Computed values

triclinic C₁₀H₈ClP₃ [P1̄] | rVV10 | atomic volume: 12.9 Å³ per atom